Calculated properties

We ran DFT-HSE06 on AuGe2LaMg (I-4m2, no. 119) (remark: without LO-TO splitting) and found that its highest zone-center phonon frequency is 277 cm⁻¹.

We ran WC on CdZn3S3Te (Cm) (+3% uniaxial strain along [100], other dimensions held) and found that its energy relative to the unstrained cell is 6.138 meV/atom and its uniaxial stress, positive in tension is 2.821 GPa.